Computed values

At the HSE06 on r2SCAN geometries level, an O atom (bonded to 2 Ga and 1 Zn; 2.84 Å from the defect) at an O vacancy holding one H (charge +1; as H on metal; the missing O was bonded to 1 In, 1 Ga and 2 Zn; nearest metals Ga at 1.9 Å, Zn at 2.1 Å, Zn at 2.5 Å, In at 2.6 Å and Ga at 3.5 Å) in amorphous InGaZnO₄ cooled from the melt at 3 K/ps (remark: such values missed their lab check; a learned potential made the glass) shows a ¹⁷O quadrupolar coupling constant C_Q of 4.31 MHz.